- tetragonal Sr2Mg3AgSn4 in P-4m2: r2SCAN meta-GGA reflectance (450 nm) 56 %, reflectance (550 nm) 43 %, reflectance (633 nm) 41 %, reflectance (650 nm) 42 %
- monoclinic MnPdAs6 in C2/m: r2SCAN meta-GGA computed band gap 0.00 eV
- rhombohedral K3Sc3TiS8 in R-3m: r2SCAN meta-GGA hole mass (in the ab plane) 0.46 m_e, hole mass (along c) 13 m_e
- monoclinic BaCuHgF6 in C2: r2SCAN meta-GGA nearest neighbours (Cu–F) 1.87 Å, nearest neighbours (Hg–F) 2.17 Å, nearest neighbours (Ba–F) 2.59 Å
- trigonal CsVIO6 in P312: r2SCAN meta-GGA formation energy -1.44 eV/atom
- orthorhombic C10H8Br2CdN2 in Pban: r2SCAN+rVV10 shifted to the HSE06 gap onset of direct absorption at 1 per μm 3.77 eV, computed onset above band gap 0.44 eV, onset of direct absorption at 10 per μm 4.81 eV, direct absorption at 589 nm 0.00 per μm, efficiency of an ideal solar cell 0.5 μm thick by direct absorption 0.3 %
- tetragonal Zn3Ga2Cr12S24 in I-4m2: r2SCAN meta-GGA bulk over shear modulus 1.97, longitudinal sound speed 6.12 km/s, transverse sound speed 3.37 km/s, mean sound speed 3.75 km/s, Debye temperature 425 K, minimum lattice thermal conductivity 1.0 W/(m K)
- monoclinic Cs8Ir3O8 in C2/m: r2SCAN meta-GGA mean field temperature 19 K, Curie Weiss temperature 19 K, magnon bandwidth 19 meV